Formula  Symmetry  Case  Functional  Remark  Result
surface reaction CH3CH(CH3)NC(CH2)NCH(CH3)CH3_ads → CH3CH(CH3)NC(CH2)NC(CH3)CH3_ads + H_ads on NiSi(111), Ni/Si termination  -  -  harmonic transition-state theory on RPBE//rev-vdW-DF2  the barrier may be too low, as DFT didn't follow the whole path  log10 of the forward rate constant in s⁻¹ at 200 °C -1.0; log10 of the forward rate constant in s⁻¹ at 300 °C 1.4; log10 of the forward rate constant in s⁻¹ at 400 °C 3.0; base-10 logarithm of the per-site reverse rate constant in s⁻¹ at 300 °C and unit coverages 3.7
Ir(111) (clean surface)  -  Cl atom (in Cl5W; bonded to W, and to Ir of the surface; one of 4 alike) of reacted WCl6 (split into Cl5W (on Ir) and Cl (on Ir)), at a coverage of 0.98/nm²  RPBE ΔSCF on r2SCAN+rVV10 geometries  not checked against measurements; other products may be lower  ΔBE(Cl 2p3/2) vs. Cl bonded to W in WCl6(g) (adsorbate-free surface work function Φ added) -1.91 eV
amorphous HfO2 surface with OH at an areal density of 6.7 nm⁻²  -  surface Hf atom (bonded to 6 O, and to N of the adsorbate; 3.1 Å below the adsorbate-free surface's top heavy atom) beside intact adsorbed benzotriazole, at a coverage of 0.84/nm²  HSE06 ΔSCF on r2SCAN+rVV10 geometries  its lab check passed, but had no case like this; one small patch, and a learned potential made the glass; less sure for a transition metal in a compound  Hf 4f7/2 BE shift from the substrate signal 0.34 eV
cubic O3SrTi  -  La_Ti  HSE  not checked against measurements  highest thermodynamically stable charge state 1 e; minimum stable charge state -1 e
freestanding anatase-phase (I41/amd) TiO2 nanosheet with (101) faces and 4 cation layers  -  (2×1) surface cell of 39 Å², 2 HCl adsorbed per side  one-shot HSE06 on r2SCAN+rVV10 orbitals and geometries  this method missed its lab check; sensitive to the arrangement of H; the k-mesh can miss a band edge  IE from the bulk valence band edge (two-face mean) 9.15 eV
gas-phase dissociation Ti(NMe2)4 → Ti(NMe2)3 + NMe2  -  -  r2SCAN-D4//ωB97X-D3(BJ)  not checked against measurements  ΔE_diss(0 K) 3.33 eV
gaseous silicon difluoride (SiF2)  -  Si atom (bonded to 2 F), molecule in vacuo  PBEsol ΔSCF on r2SCAN+rVV10 geometries  -  binding energy E_b of the silicon 2p3/2 level with respect to the vacuum level on a scale anchored to one measured peak 110.19 eV; XPS chemical shift of Si 2p3/2 vs. Si bonded to 4 H in SiH4(g) 3.09 eV
wurtzite BeO  P63mc  interstitial H next to interstitial H, in its lowest form at each charge  DD-r2SCAN  not checked against measurements  relaxation volume in charge state 0 6.6 Å^3; strain derivative of the formation energy in charge state 0 under tensile biaxial strain in the (001) plane -159 meV/%; strain coefficient of the formation energy for uniaxial stress along [100], tension positive, charge state q = 0 -60 meV/%